{"formula": "Ba4Hg3In", "sg": "I4/mmm", "xc": "r2SCAN", "colour parameter L*": 83, "a*": 1, "b*": -2, "colour coordinate C* (CIELAB)": 2}
{"formula": "CaVB4", "sg": "P6/mmm", "xc": "r2SCAN", "colour parameter L*": 72, "a*": 2, "b*": -3, "colour coordinate C* (CIELAB)": 4}
{"formula": "Pd14AgSn", "sg": "P4/mmm", "xc": "r2SCAN", "colour parameter L*": 85, "a*": 1, "b*": 4, "colour coordinate C* (CIELAB)": 4}
{"formula": "YbCo2Si2", "sg": "I4/mmm", "xc": "r2SCAN", "colour parameter L*": 73, "a*": 8, "b*": 6, "colour coordinate C* (CIELAB)": 10}
{"formula": "CaPd2Al3", "sg": "P6/mmm", "xc": "r2SCAN", "colour parameter L*": 76, "a*": 1, "b*": 7, "colour coordinate C* (CIELAB)": 7}
{"formula": "Rb4NaCd3F12", "sg": "Im-3m", "xc": "r2SCAN", "colour parameter L*": 21, "a*": -8, "b*": 16, "colour coordinate C* (CIELAB)": 18}
{"formula": "La5As4Te", "sg": "C2/m", "xc": "r2SCAN+rVV10", "colour parameter L*": 64, "a*": 2, "b*": 1, "colour coordinate C* (CIELAB)": 2}
{"formula": "HfNbN", "sg": "P3m1", "xc": "r2SCAN", "colour parameter L*": 77, "a*": 1, "b*": 3, "colour coordinate C* (CIELAB)": 4}
{"formula": "CaLa2Si6", "sg": "P6/mmm", "xc": "r2SCAN", "colour parameter L*": 81, "a*": 2, "b*": 8, "colour coordinate C* (CIELAB)": 9}
{"formula": "Ca2Zn12Ga5", "sg": "R-3m", "xc": "r2SCAN", "colour parameter L*": 89, "a*": 1, "b*": -2, "colour coordinate C* (CIELAB)": 2}
{"formula": "YbZnIn", "sg": "P6_3/mmc", "xc": "r2SCAN", "colour parameter L*": 80, "a*": 6, "b*": 7, "colour coordinate C* (CIELAB)": 9}
{"formula": "Sr4PdPt3", "sg": "Pmm2", "xc": "r2SCAN", "colour parameter L*": 70, "a*": 1, "b*": -4, "colour coordinate C* (CIELAB)": 4}
{"formula": "holmium digallide (HoGa2)", "sg": "P6/mmm", "xc": "r2SCAN", "colour parameter L*": 74, "a*": 2, "b*": 4, "colour coordinate C* (CIELAB)": 4}
{"formula": "Mg2Ge", "sg": "P-62m", "xc": "r2SCAN", "colour parameter L*": 81, "a*": -1, "b*": -4, "colour coordinate C* (CIELAB)": 4}
{"formula": "Mg5Au4Sn", "sg": "P4/mmm", "xc": "r2SCAN", "colour parameter L*": 94, "a*": -1, "b*": 3, "colour coordinate C* (CIELAB)": 3}
{"formula": "La3Pd2Ag3", "sg": "Cmcm", "xc": "r2SCAN", "colour parameter L*": 76, "a*": -1, "b*": 8, "colour coordinate C* (CIELAB)": 8}